We ran optB88-vdW on rev-vdW-DF2 geometries on an ordered monolayer of the sulfonic acid C8H18O3S (R-SO3H → RSO3* + ½ H2, R = octyl) on bare Co(0001) surface (grafting density 3.17 molecules/nm², 1 per simulation cell) (remark: not checked against measurements; uncertain by about 0.2 μB) and found that its FM slab spin moment difference, coated minus uncoated is 0.0 μB per molecule.